Computed values

Within PBE, ordered CuGa0.5Al0.5O2 [Pnnm] is found to have an electron effective mass m* of 0.56 m_e. ordered Cs0.5Rb1.5LiInCl6 [R3m] was studied in r²SCAN, where its electron effective mass m* equals 0.79 m_e. TlGaSeS [Fmmm] was studied in PBE, where its electron effective mass m* equals 0.33 m_e. Mg6GaAl3O12 [Cm] was studied in PBE, where its electron effective mass m* equals 0.33 m_e. Within r2SCAN+rVV10, an ultrathin sheet of ordered Sn0.375Ge0.625S0.5Se0.5 [Pm] (1 layer) is found to have an electron effective mass m* of 0.29 m_e. alpha-SnSe [Pnma] was studied in LDA, where its electron effective mass m* equals 0.14 m_e. Within SCAN, ZrSiC2 [R3m] is found to have an electron effective mass m* of 0.50 m_e. Within LDA, an ultrathin sheet of ZrAsBr [P3m1] (1 layer) is found to have an electron effective mass m* of 1.60 m_e.